We ran DFT (PBEsol) on Sr4PtO6 (R-3c) (+2% uniaxial strain along [1-100], other dimensions held) (remark: doubtful) and found that its hole effective mass mh* harmonically averaged over directions is 1.455 m0.
We ran TPSS on NaLiTa2O6 (sodium lithium tantalum oxide) (No. 65) (remark: doubtful) and found that its hole effective mass mh* harmonically averaged over directions is 1.702 m0.